DFT results

[DFT-r2SCAN] C5N3Ti16 (No. 166): bulk modulus K = 148 GPa
[DFT-r2SCAN] HfZr4C4 (I4/m): bulk modulus K = 191 GPa